When Zr$_{3}$NbAl$_{2}$C$_{2}$ (space group P3m1, No. 156) (+1% biaxial strain in the (0001) plane) is calculated with DFT (LDA), the calculated energy band gap is 0.00 eV.
We ran DFT-HSE06 on Cd$_{5}$Be$_{3}$Se$_{6}$Te$_{2}$ (space group R3m, No. 160) and found that its calculated energy band gap is 0.85 eV.
When HfZr4Zn5 (space group P4/mmm) (+0.8% uniaxial strain along [100]) is calculated with HSEsol+SOC, the calculated energy band gap is 0.00 eV.
When La4AsPTe2 (space group Pmm2) (-3% biaxial strain in the (001) plane, other dimensions held) is calculated with optB86b-vdW, the calculated energy band gap is 0.00 eV.
When Hf$_{2}$V$_{3}$N$_{5}$ (space group P$\bar{6}$m2, No. 187) is calculated with DFT-r2SCAN, the calculated energy band gap is 0.00 eV.
We ran SOGGA11-X on LaY3Ge2Mo2O16 (space group C2) and found that its calculated energy band gap is 5.84 eV.
When TiNb$_{4}$Mo (space group F$\bar{4}$3m, No. 216) (on the lattice of TiV4Mo) is calculated with DFT-HSE06, the calculated energy band gap is 0.00 eV.
When PtZrSnSe6 (space group P-31c) is calculated with B3PW91, the calculated energy band gap is 1.55 eV.